Computed values

RPBE predicts that the (110) facet of α-molybdenum disilicide has a dissociative adsorption barrier of gas-phase NH3 (RPBE) of 0.92 eV, a RPBE energy barrier for NH3 dissociation from the molecularly adsorbed state of 1.61 eV, an E_TS for NH3 dissociation in RPBE of 0.92 eV, a non-dissociative NH3 adsorption energy with the RPBE functional of -0.70 eV and a final-state energy E_FS for NH3 dissociation (adjacent fragments, RPBE) of 0.35 eV.
RPBE predicts that the (0001) facet of SrBeSi (P63/mmc, no. 194) has a dissociative adsorption barrier of gas-phase NH3 (RPBE) of 0.12 eV, a RPBE energy barrier for NH3 dissociation from the molecularly adsorbed state of 0.68 eV, an E_TS for NH3 dissociation in RPBE of 0.12 eV, a non-dissociative NH3 adsorption energy with the RPBE functional of -0.56 eV and a final-state energy E_FS for NH3 dissociation (adjacent fragments, RPBE) of -1.23 eV.